1. NbGe2 (P6422): HSE12 computed bandgap energy 0.00 eV; vs measured: band gap = 0 eV (CrSi2 type, metallic, no gap)
2. hcp Fe (#194), silicon substitutional, on 1 of 36 sublattice sites: r²SCAN DOS near EF (about ±0.4 eV) 0.991 states/eV per atom, spin polarization P close to the Fermi level -66.59 %, maximum local spin moment 2.603 Bohr magnetons
3. Ag2BiKNa3Sb (#6): PBEsol harmonic mean of the directional hole effective masses 0.581 m₀, shear modulus (VRH average) 11.94 GPa, Young's modulus (Voigt–Reuss–Hill average) 30.62 GPa, largest normal-mode wavenumber at the simulation cell's Brillouin-zone center 193.7 cm-1, excess enthalpy over a mechanical mixture of Amm2 Na4Ag2SbBi and Amm2 K4Ag2SbBi 17.20 meV per atom, VRH Poisson's ratio 0.283
4. Zn2SnSiP4 (I-4), Ge substituting for Si, 1 in 5: HSEsol computed max. energy gap near EF 1.887 eV, computed energy of the lowest unoccupied state relative to the highest occupied state 1.887 eV
5. AgCu3Sr4Zn2 (#8): PBEsol average distance from Cu to its 3 nearest neighbors 2.523 angstrom, average distance from Ag to its 3 nearest neighbors 2.751 angstrom
6. Ti3B4 (Immm), Br substituting for B (3-fold site), 5% Br: r²SCAN DOS near EF (about ±0.4 eV) 0.301 states/eV per atom
7. SbSiTe3 (#148): r²SCAN+rVV10 conduction-band effective mass 0.14 m₀
8. GaIn3Rh3 (#166): PBEsol C33 250.3 GPa, C44 38.33 GPa, VRH Poisson's ratio 0.368
9. F5Pd (#15), neutral vacant palladium site, Pd-rich environment, 36 atoms per supercell: HSE06+D3(BJ) (remark: doubtful: it includes the strain energy of another functional's geometry) formation energy E_f 5.76 eV
10. FeRu3Sc4 (#139): PBEsol C13 93.49 GPa, C33 225.0 GPa, C44 47.39 GPa, maximum local spin moment 1.535 Bohr magnetons, VRH Poisson's ratio 0.329, longitudinal sound velocity vl (polycrystalline) 5.359 km s⁻¹
11. C2Nb3 (#12): r²SCAN DOS near EF (about ±0.4 eV) 0.382 states/eV per atom
12. AlFe14Si (#123): PBEsol DOS near EF (about ±0.4 eV) 1.001 states/eV per atom, spin polarization P close to the Fermi level 12.34 %, maximum local spin moment 2.337 Bohr magnetons
13. AgSbTe2 (#227), (110) face, 12.0 Å thick film: HSE06 E_vac − E_VBM 4.52 eV
14. CaMgS2 (#63), (001) face, 16.4 Å thick film: HSE06 specific surface energy 0.30 J/m^2
15. rock-salt CNb (#225), nitrogen at the carbon position, on 1 of 27 sublattice sites: HSE06 (remark: doubtful) energy of substitution -1.05 eV
16. In2Pd3Sb, film, in (110) orientation,, roughly 12 angstroms thick, using the ordered phase's crystallographic axes, outermost indium atoms replaced by thallium: rVV10 computed bandgap energy 0.00 eV
17. Cr2O6Y (#162), (11-20) face, 9.8 Å thick film: HSE12s E_vac − E_CBM 5.10 eV
18. AgAl3Ge2Sc3 (#157), neutral antisite scandium on the aluminum sublattice, 27-site supercell, all Δμ = 0 relative to the elemental phases: HSE06 (remark: doubtful: it includes the strain energy of another functional's geometry) formation energy E_f 0.28 eV
19. Co3FeMnPd3 (#12): MACE-MPA-0 (machine-learned potential) elastic Debye temperature θD 396.8 K
20. MnO5Se2 (#15), (001) face, 12.7 Å thick film: r²SCAN+rVV10 (remark: doubtful: it includes the strain energy of another functional's geometry) specific surface energy 0.38 J/m^2
21. CuGe2Hf (#129), yttrium at the hafnium position, on 1 of 8 sublattice sites: r²SCAN+SOC energy of substitution -0.06 eV
22. CdCu2S3SeSi (#8): r²SCAN+D3(BJ)-ATM atomic volume 19.6 A^3/atom
23. BaMg2Au, (001) film, about 13 Å thick (on the ordered crystal's own axes), with In for the outermost Mg: rev-vdW-DF2 DOS near EF (about ±0.2 eV) 0.742 states/eV per atom
24. Ta2PtGe2 (C2/m): r²SCAN+SOC (remark: doubtful: it includes the strain energy of another functional's geometry) ΔEf -0.29 eV/atom